{"formula": "hexagonal tantalum diboride(11-20) surface", "case": "9.3 Å thick", "xc": "DFT-LDA", "density of states within about 0.2 eV of the Fermi level [states/eV per atom]": 0.303}
{"formula": "In3Al2N4As", "sg": "R3m", "xc": "SCAN+rVV10", "density of states within about 0.2 eV of the Fermi level [states/eV per atom]": 0.055}